{"compound": "rhombohedral Si2CGe", "space_group": "R3m", "system": "neutral germanium-on-silicon antisite defect (site 3 of 4), 32-atom cell, chemical potentials of the pure elements", "method": "PBE+D3(BJ)", "formation enthalpy [eV]": 0.53}
{"compound": "trigonal Si2Ge5C", "space_group": "P3m1", "system": "neutral germanium-site vacancy (site 2 of 5), 32-atom cell, chemical potentials of the pure elements", "method": "DFT (PBE)", "remark": "doubtful: it includes the strain energy of another functional's geometry", "formation enthalpy [eV]": 1.02}
{"compound": "hexagonal Mo3WN4", "space_group": "P-6m2", "system": "neutral nitrogen-site vacancy (next to 6 Mo), 32-atom cell, chemical potentials of the pure elements", "method": "PET-MAD-S 1.6 (machine-learned potential)", "formation enthalpy [eV]": 1.47}
{"compound": "AgHF2", "space_group": "R-3m", "system": "neutral F vacancy, 52-atom cell, from the pure elements", "method": "DFT (r2SCAN)", "remark": "doubtful: it includes the strain energy of another functional's geometry", "formation enthalpy [eV]": 4.31}
{"compound": "tetragonal SnGeSi6", "space_group": "P-42m", "system": "neutral silicon-on-germanium antisite defect, 32-atom cell, chemical potentials of the pure elements", "method": "PW91", "remark": "doubtful: it includes the strain energy of another functional's geometry", "formation enthalpy [eV]": -0.08}
{"compound": "monoclinic Ti5W2HfC8", "space_group": "C2/m", "system": "neutral titanium-site vacancy (site 3 of 3), 32-atom cell, chemical potentials of the pure elements", "method": "DFT (PBE)", "formation enthalpy [eV]": 7.86}
{"compound": "monoclinic Al3GaZn2O8", "space_group": "Cm", "system": "neutral aluminum-site vacancy (site 2 of 3), 28-atom cell, chemical potentials of the pure elements", "method": "SevenNet-0 (machine-learned potential)", "formation enthalpy [eV]": 10.22}
{"compound": "Hf3ZrCN3", "space_group": "Pmm2", "system": "neutral B interstitial, 32-atom cell, from the pure elements", "method": "DFT (r2SCAN)", "remark": "doubtful: it includes the strain energy of another functional's geometry", "formation enthalpy [eV]": 4.07}
{"compound": "orthorhombic FeNi", "space_group": "Fmmm", "system": "neutral nickel-on-iron antisite defect (next to 6 Fe and 6 Ni), 32-atom supercell, Ni-rich conditions", "method": "DFT (r2SCAN)", "remark": "doubtful: it includes the strain energy of another functional's geometry", "formation enthalpy [eV]": -0.31}
{"compound": "rhombohedral Hf3Al4C6", "space_group": "R-3m", "system": "neutral aluminum-on-hafnium antisite defect (site 2 of 2), 52-atom cell, chemical potentials of the pure elements", "method": "DFT (PBEsol)", "formation enthalpy [eV]": 4.02}
{"compound": "trigonal SnSi3Ge4", "space_group": "P3m1", "system": "neutral silicon-site vacancy (site 3 of 3), 32-atom cell, chemical potentials of the pure elements", "method": "DFT-LDA", "formation enthalpy [eV]": 2.42}
{"compound": "K2Sb4S7", "space_group": "C2/c", "system": "neutral Sb-on-K antisite, 26-atom cell, from the pure elements", "method": "rev-vdW-DF2", "remark": "doubtful", "formation enthalpy [eV]": 3.04}
{"compound": "monoclinic Bi2Sb2SeTe5", "space_group": "Cm", "system": "neutral bismuth-site vacancy (site 1 of 2), 30-atom cell, chemical potentials of the pure elements", "method": "r2SCAN+rVV10", "remark": "doubtful: it includes the strain energy of another functional's geometry", "formation enthalpy [eV]": 2.42}
{"compound": "trigonal CuWTi", "space_group": "P3m1", "system": "neutral titanium-on-tungsten antisite defect, 27-atom cell, chemical potentials of the pure elements", "method": "DFT (PBEsol)", "remark": "doubtful: it includes the strain energy of another functional's geometry", "formation enthalpy [eV]": -0.45}
{"compound": "orthorhombic ZnMg3O4", "space_group": "Cmmm", "system": "neutral zinc-on-magnesium antisite defect (site 2 of 2), 32-atom cell, chemical potentials of the pure elements", "method": "DFT (PBEsol)", "formation enthalpy [eV]": 2.82}
{"compound": "α-VSO5", "space_group": "P4/n", "system": "neutral O vacancy (1-fold site), 28-atom cell, from the pure elements", "method": "DFT (r2SCAN)", "formation enthalpy [eV]": 2.93}
{"compound": "Ta2NbC3", "space_group": "P-3m1", "system": "neutral N interstitial, 24-atom cell, from the pure elements", "method": "r2SCAN+SOC", "remark": "doubtful: it includes the strain energy of another functional's geometry", "formation enthalpy [eV]": 3.99}
{"compound": "trigonal PtSSe", "space_group": "P3m1", "system": "neutral hydrogen interstitial defect, 24-atom cell, chemical potentials of the pure elements", "method": "PBE+D3(BJ)", "formation enthalpy [eV]": 0.68}
{"compound": "ZrHf2S4Te2", "system": "neutral hafnium-site vacancy in a sheet, 36-atom cell, chemical potentials of the pure elements", "method": "DFT (PBE)", "remark": "doubtful: it includes the strain energy of another functional's geometry", "formation enthalpy [eV]": 5.83}
{"compound": "VS2", "system": "neutral sulfur-on-vanadium antisite defect in a sheet, 36-atom supercell, V-rich conditions", "method": "SevenNet-l3i5 (machine-learned potential)", "formation enthalpy [eV]": 6.42}
{"compound": "tetragonal VNbO4", "space_group": "I4_1md", "system": "neutral niobium-site vacancy, 36-atom cell, chemical potentials of the pure elements", "method": "DFT (PBEsol)", "remark": "doubtful", "formation enthalpy [eV]": 4.43}
{"compound": "beta-K2CO3", "system": "neutral carbon-site vacancy, 36-atom cell, chemical potentials of the pure elements", "method": "MACE-MPA-0 (machine-learned potential)", "formation enthalpy [eV]": 6.86}
{"compound": "monoclinic Al5P4As", "space_group": "Cm", "system": "neutral phosphorus-site vacancy (site 1 of 2), 30-atom cell, chemical potentials of the pure elements", "method": "DFT (PBEsol)", "remark": "doubtful: it relaxed to a cell whose proportions differ from the given one's by over 8%", "formation enthalpy [eV]": 4.15}
{"compound": "orthorhombic PtMg2O4", "space_group": "Imma", "system": "neutral oxygen-site vacancy (next to 2 Mg and 2 Pt), 28-atom cell, chemical potentials of the pure elements", "method": "vdW-DF", "remark": "doubtful: it includes the strain energy of another functional's geometry", "formation enthalpy [eV]": 3.11}
{"compound": "cubic TiSrO3", "system": "neutral strontium-on-titanium antisite defect, 40-atom cell, chemical potentials of the pure elements", "method": "DFT (PBE)", "formation enthalpy [eV]": 9.94}
{"compound": "orthorhombic CdYCsSe3", "space_group": "Cmcm", "system": "neutral cadmium-site vacancy, 36-atom cell, chemical potentials of the pure elements", "method": "MACE-MPA-0+D3(BJ) (machine-learned potential)", "formation enthalpy [eV]": 2.12}
{"compound": "Sc4COCl4", "system": "neutral Sc vacancy (next to 1 C, 3 Cl and 2 O) in a sheet, 20-atom cell, from the pure elements", "method": "PET-OMat-S (machine-learned potential)", "formation enthalpy [eV]": 2.26}
{"compound": "Mg3CdZn2O6", "space_group": "Cm", "system": "neutral Cd-on-Zn antisite (site 1 of 2), 36-atom cell, from the pure elements", "method": "MACE-MPA-0 (machine-learned potential)", "formation enthalpy [eV]": 0.98}
{"compound": "hexagonal SrNaAs", "space_group": "P-62m", "system": "neutral strontium-site vacancy, 27-atom cell, chemical potentials of the pure elements", "method": "MACE-MPA-0 (machine-learned potential)", "formation enthalpy [eV]": 2.79}
{"compound": "trigonal Cd3S2Se", "space_group": "P3m1", "system": "neutral sulfur-site vacancy (site 1 of 2), 54-atom cell, chemical potentials of the pure elements", "method": "DFT (r2SCAN)", "formation enthalpy [eV]": 3.26}
{"compound": "trigonal W4S7Se", "space_group": "P3m1", "system": "neutral sulfur-site vacancy (site 5 of 7), 48-atom cell, chemical potentials of the pure elements", "method": "PET-OMat-S+D3(BJ) (machine-learned potential)", "formation enthalpy [eV]": 3.63}
{"compound": "CuGaSSe", "space_group": "I212121", "system": "neutral Ga-on-S antisite, 32-atom cell, from the pure elements", "method": "MACE-MPA-0 (machine-learned potential)", "formation enthalpy [eV]": 2.16}